DFT results

Mg$_{4}$Mn$_{3}$RuAl$_{4}$ (Immm, No. 71)
functional: MACE-MPA-0 (machine-learned potential)
bulk modulus K: 67 GPa

ordered Sn$_{0.25}$Ge$_{0.75}$S$_{2}$ (P-4, No. 81)
functional: PET-MAD-S 1.6 (machine-learned potential)
bulk modulus K: 23 GPa